First-principles data

C16H21NOTi (No. 2) by r2SCAN+rVV10 => me* at 14° from [111] 41 m0
Ga5Au3Ca2 (No. 72) by r²SCAN => ωp 4.49 eV, Fermi-surface rms average of vF 6.46 ×10⁵ m/s, interconnect figure of merit ρλ 16.9 ×10⁻¹⁶ Ω m², ħω_p,min 4.24 eV, ωp,max 4.75 eV, resistivity–mean free path product along the best axis 14.4 ×10⁻¹⁶ Ω m²
Rb5I4Br (No. 139) by r2SCAN shifted to the HSE06 gap+SOC => direct absorption edge (α = 1 μm⁻¹) 4.65 eV, calculated absorption threshold measured from the band-gap energy 0.08 eV, direct absorption edge (α = 10 μm⁻¹) 5.63 eV, linear absorption coefficient (direct transitions, 589 nm) 0.00 per μm, ideal solar conversion efficiency of a 0.5 micron thick PV cell without phonon-assisted absorption 0.0 %
PdRhBaAs2 (No. 119) by r²SCAN => Im ε_inter at ħω = 0.5 eV 36, Im ε_inter at ħω = 0.75 eV 30, Im ε_inter at ħω = 1 eV 17, Im ε_inter at ħω = 1.25 eV 9.8, Im ε_inter at ħω = 1.5 eV 6.5, Im ε_inter at ħω = 2 eV 6.4
Bi2Sc4SbTe (No. 10) by r2SCAN+rVV10 => density of states at the Fermi energy 0.31 per eV per atom
Cr3CoLi4O8 (No. 10) by r2SCAN+U => mean atoms-in-molecules (AIM) basin volume for Li 2.9 Å3, mean atoms-in-molecules (AIM) basin volume for Co 7.2 Å3, mean atoms-in-molecules (AIM) basin volume for Cr 7.4 Å3, mean atoms-in-molecules (AIM) basin volume for O 11.9 Å3
C12H8MnN8 (P21) by HSE => calculated min. direct gap 3.25 eV
manganese tetrafluoride (No. 15) by r2SCAN+U+rVV10 shifted to the HSE06 gap => refractive index n (λ → ∞) 1.76, ε_inf 3.09, real refractive index (589 nm) 1.80, double refraction at long wavelengths 0.100, optical birefringence at 589 nm 0.105, Vd 25
Cs2Se2 (No. 55) by r2SCAN+rVV10 => electron density-of-states effective mass 2.2 m0, effective density of states for electrons at T = 300 K 8.1e+19 per cm³, energy separation to the next conduction band 0.23 eV, hole effective mass mh* 1.1 m0, hole DOS mass mdh 1.6 m0, Nv at 300 K 5.1e+19 per cm³
Pd2Ca3As4 (No. 12) by r²SCAN => average volume per atom 21.6 Å³/atom
CuPdLaAs2 (No. 119) by r²SCAN => mean atoms-in-molecules (AIM) basin volume for La 22.0 Å3, mean atoms-in-molecules (AIM) basin volume for Pd 18.6 Å3, mean atoms-in-molecules (AIM) basin volume for Cu 13.4 Å3, mean atoms-in-molecules (AIM) basin volume for As 21.1 Å3
U2ScK3Se6 (No. 12) by r2SCAN+rVV10 => mean atoms-in-molecules (AIM) basin volume for K 21.3 Å3, mean atoms-in-molecules (AIM) basin volume for Sc 11.5 Å3, mean atoms-in-molecules (AIM) basin volume for U 22.6 Å3, mean atoms-in-molecules (AIM) basin volume for Se 37.6 Å3
IrRhNi2 (No. 25) by r²SCAN => ωp 4.55 eV, Fermi-surface rms average of vF 2.97 ×10⁵ m/s, interconnect figure of merit ρλ 7.85 ×10⁻¹⁶ Ω m², ħω_p,min 3.99 eV, ωp,max 5.10 eV, resistivity–mean free path product along the best axis 6.32 ×10⁻¹⁶ Ω m²
ZnAgPtBa2 (No. 11) by r²SCAN => N(EF) including spin-orbit coupling 0.64 per eV per atom
InPtCoZr (No. 216) by r²SCAN => real permittivity ε′ at 633 nm 12, optical dielectric constant (imaginary part, 633 nm) 17
Al4Ce3Si6 (No. 164) by r²SCAN => occupation n_5d per Ce atom 2.3, band center ε_5d − EF of occupied Ce states -2.71 eV, occupation n_4f per Ce atom 1.2, band center ε_4f − EF of occupied Ce states -0.43 eV, occupation n_3p per Al atom 1.9, band center ε_3p − EF of occupied Al states -4.72 eV